DFT results

According to GFN1-xTB (tight binding), neutral V(S) (next to 1 Mo and 2 W) in MoNbS₈W₂ (Pmm2) (cell size N_atoms = 24) has an electronic DOS in a window of about ±0.4 eV centered on the Fermi energy of 0.355 states/eV per atom. At the DFT-r2SCAN level, Mo(W) in GeSiTiW (Pmm2) (1 out of 8) shows an electronic DOS in a window of about ±0.4 eV centered on the Fermi energy of 0.420 states/eV per atom. At the optB86b-vdW level, Bi(Si) (site 4 of 4) in IrSi₄Ti₃ (Pm) (25% Bi-doped) shows an electronic DOS in a window of about ±0.4 eV centered on the Fermi energy of 0.638 states/eV per atom. According to DFT-r2SCAN, Pt₂Si₂Th (P4/nmm) has an electronic DOS in a window of about ±0.4 eV centered on the Fermi energy of 0.349 states/eV per atom. According to PBE+rVV10L, BrCl₂PSc₂ (P4/mmm) (remark: doubtful) has an electronic DOS in a window of about ±0.4 eV centered on the Fermi energy of 0.325 states/eV per atom. At the rSCAN level, a neutral C vacancy in Hf2Ti2CN3 (R-3m) (32-atom cell) shows an electronic DOS in a window of about ±0.4 eV centered on the Fermi energy of 0.305 states/eV per atom. According to AM05, neutral Os(Al) (site 5 of 7) in Al₁₃Os₄ (P1̄) (cell size N_atoms = 34) has an electronic DOS in a window of about ±0.4 eV centered on the Fermi energy of 0.263 states/eV per atom. According to DFT-PBEsol, Zr(Hf) in CHfNTi₃ (Amm2) (1 out of 4) has an electronic DOS in a window of about ±0.4 eV centered on the Fermi energy of 0.580 states/eV per atom.